Calculations on neutral antisite P on the In sublattice in Ga2 In1 P2 Sb1 (space group Cm) (36-atom supercell, elemental reference states) with DFT-r2SCAN (remark: doubtful) yield a formation enthalpy of 2.6 eV. With BEEF-vdW, we obtain for neutral antisite P on the Ga sublattice in Al1 Ga1 P2 (space group P21/m) (32-atom supercell, elemental reference states) (remark: doubtful: it includes the strain energy of another functional's geometry) a formation enthalpy of 1.9 eV. With DFT-HSE06, we obtain for a neutral Mn-site vacancy in Cr1 Mn1 Nb2 (space group P4/mmm) (32-atom supercell, elemental reference states) (remark: doubtful: it includes the strain energy of another functional's geometry) a formation enthalpy of 1.2 eV. Calculations on a neutral In-site vacancy (site 2 of 2) in Ag1 In4 Mg5 (space group P4/mmm) (40-atom supercell, elemental reference states) with N12 (remark: doubtful: it includes the strain energy of another functional's geometry) yield a formation enthalpy of 1.1 eV. With PET-MAD-S 1.6 (machine-learned potential), we obtain for a neutral Ti-site vacancy in In5 Ti2 Zr1 (space group I4/mmm) (32-atom supercell, elemental reference states) a formation enthalpy of 0.9 eV. With DFT-PBEsol, we obtain for a neutral As vacancy (site 1 of 2) in La4BiAs2Se (space group P2/m) (32-atom cell, from the pure elements) a formation enthalpy of 3.9 eV. Calculations on a neutral Zn vacancy (site 1 of 2) in MgZn3O4 (space group I4/mmm) (40-atom cell, from the pure elements) with MACE-MPA-0 (machine-learned potential) yield a formation enthalpy of 2.3 eV. With DFT-r2SCAN, we obtain for a neutral Br-site vacancy (site 1 of 2) in As1 Br5 Cs2 (space group I4mm) (32-atom supercell, elemental reference states) a formation enthalpy of 1.8 eV. With DFT-PBEsol, we obtain for a neutral Zn-site vacancy (site 4 of 4) in Cd2 S5 Se1 Zn4 (space group Cm) (36-atom supercell, elemental reference states) a formation enthalpy of 3.4 eV. With PET-OMAD-S (machine-learned potential), we obtain for neutral antisite Se on the S sublattice (next to 2 Mo and 1 W) in Mo3 S2 Se6 W1 (space group Pm) (24-atom supercell, elemental reference states) (remark: doubtful: it includes the strain energy of another functional's geometry) a formation enthalpy of 0.4 eV. With DFT-HSE06, we obtain for a neutral In-site vacancy in Cu1 In1 Pd1 Rh1 (space group F-43m) (32-atom supercell, elemental reference states) (remark: doubtful: it includes the strain energy of another functional's geometry) a formation enthalpy of 4.3 eV. Calculations on a neutral Ta-site vacancy in Ba3 Na1 O9 Ta2 (space group P-3m1) (45-atom supercell, elemental reference states) with SevenNet-l3i5 (machine-learned potential) yield a formation enthalpy of 14.9 eV.